DFT results

Q: What does r²SCAN molecular dynamics give for the recoil ejection of SiBr from the surface of initially bare Si(100), with buckled dimers (p(2×2)), then modified (added HBr: 0.8 per nm²) (kick along the outward normal to the group SiBr as a whole, which has 3 Si-Si bonds to the surface and whose Si lies 2.09 Å below the highest atom, 1.18 nm² cell at 0 K) (remark: not checked against measurements)?
A: The estimated final outward KE of escaped SiBr following a recoil of 22.24 eV is 12.34 eV.